We ran r2SCAN+rVV10 on CoMnTe2 [P-4m2] and found that its G is 16 GPa and its Young's modulus (Y) is 38 GPa.
When cobalt orthogermanate [I-42d] is calculated with DFT-r2SCAN, the maximum altermagnetic spin splitting is 0.07 eV, the average altermagnetic spin splitting is 0.017 eV and the stabilization energy of the best altermagnetic state over the best non-altermagnetic state is 2.1 meV per magnetic atom.
When Ti2Si2O7 [P21/c] (double counting: following, bands: r2scan, kelvin: 600) is calculated with r2SCAN+DMFT at 600 K, paramagnetic, the largest long-lived local moment of the paramagnet along a single axis from dynamical mean-field theory is 0.99 Bohr magnetons.
We ran r2SCAN+U on AlW3Mo2O12 [Cmmm] and found that its calculated band gap is 1.8 eV.
When Mo3PN4 [Cm] is calculated with r2SCAN+rVV10, the calculated density is 7.38 g/cm³, the signed distance to the hull of all other phases (positive above) is 211 meV atom⁻¹, the crystal binding energy relative to isolated atoms is 5.51 eV per atom and the electronic density of states at the Fermi level N(EF) is 0.36 per eV per atom.
We ran DFT-HSE06 on Ga5P3Se2S [Pmm2] and found that its calculated minimum direct energy gap is 2.41 eV.
When LaTiAs2 [P3] is calculated with r2SCAN+rVV10, the average volume per atom is 24 A^3/atom.
We ran DFT-r2SCAN on AlF [P3] and found that its ΔEf is -2.5 eV per atom.
When AlCrO3 [R-3] is calculated with r2SCAN+U, the largest local moment is 2.41 Bohr magnetons, the volume magnetization μ0M is 0.00 T and the FM stabilisation energy against the most favourable competing order is -76 meV per magnetic atom.
When Co3Pd4Be5 [P4/mmm] is calculated with DFT-r2SCAN, the calculated density is 8.34 g/cm³, the signed distance to the hull of all other phases (positive above) is 20 meV atom⁻¹, the crystal binding energy relative to isolated atoms is 4.54 eV per atom and the electronic density of states at the Fermi level N(EF) is 0.38 per eV per atom.
We ran DFT-r2SCAN on YGe2N3 [Cmce] and found that its calculated density is 5.05 g/cm³ and its crystal binding energy relative to isolated atoms is 5.11 eV per atom.
When MnCu2 [P-3m1] is calculated with DFT-r2SCAN, the calculated density is 8.10 g/cm³, the signed distance to the hull of all other phases (positive above) is 102 meV atom⁻¹, the crystal binding energy relative to isolated atoms is 3.63 eV per atom and the electronic density of states at the Fermi level N(EF) is 0.41 per eV per atom.
We ran DFT-r2SCAN on Al3NbO6 [P1] and found that its ΔEf is -3.1 eV per atom.
We ran DFT-r2SCAN on Fe5B2P [I4/mcm] and found that its magnetisation μ_0M computed with the r²SCAN functional is 1.66 T and its upper bound on (BH)_max from self-consistent r2SCAN is 283 kJ/m³.
When K3PdO2 [Pnma] is calculated with DFT-r2SCAN, the calculated band gap is 0.3 eV.
When NaFe4In2SbO12 (103) [Pmna] is calculated with r2SCAN+U (remark: may be polar), the surface energy γ is 1.3 J/m^2.
We ran DFT-r2SCAN on Lu6Co19Ru4 [F-43m] and found that its average volume per atom is 14 A^3/atom.
When DyFe4Si2 [Pnnm] is calculated with DFT-r2SCAN, the calculated density is 7.40 g/cm³, the signed distance to the hull of all other phases (positive above) is 20 meV atom⁻¹ and the electronic density of states at the Fermi level N(EF) is 0.42 per eV per atom.
We ran DFT-r2SCAN on CoAl2 [P-62m] (no spin) and found that its calculated band gap is 0.0 eV.
When Sr2LaCoO5 [P21/m] is calculated with r2SCAN+U, the largest local moment is 2.91 Bohr magnetons, the volume magnetization μ0M is 0.00 T and the FM stabilisation energy against the most favourable competing order is -147 meV per magnetic atom.
We ran DFT-HSE06 on LiMnSb [P4/nmm] and found that its calculated minimum direct energy gap is 1.52 eV.
When Ge2MoS7 [P21/m] is calculated with r2SCAN+rVV10, the ΔEf is -0.4 eV per atom.
When Ca3In2O6 [Cmcm] (without spin polarization) is calculated with DFT-r2SCAN, the ΔEf is -2.6 eV per atom.
We ran DFT-r2SCAN on ScNb3Fe3CoAl16 [P4mm] (remark: the magnetic order is undecided) and found that its net spin moment is 0.2 μB/atom.